DFT results

When Ag3TeBr (P2_13) is calculated with r2SCAN+rVV10, the compression modulus is 39 GPa.
When the (100) surface of PN2H (P212121) (atoms: as cut) is calculated with r²SCAN, the semilocal ionisation potential IP = E_vac − E_V is 7.06 eV and the electron affinity at the semilocal level is 1.66 eV.
We ran r2SCAN+rVV10 on MoCd8As15 (P1) and found that its compression modulus is 42 GPa.
We ran HSE06 on Mg2HgZnO4 (Pmn21) and found that its E_form is -1.8 eV atom⁻¹.